Computed values

Compound & Space group & Case & Functional & Remark & μ_Fe in the PAW sphere at defect charge state q = +3 [Bohr magnetons] & μ_Fe in the PAW sphere at defect charge state q = 0 [Bohr magnetons] \\
\hline
lead zirconate titanate 50/50 & R3m, No. 160 & Fe interstitial defect (Fe_{i}) & DFT-r2SCAN & a lower state may be missing & 2.66 & 2.54 \\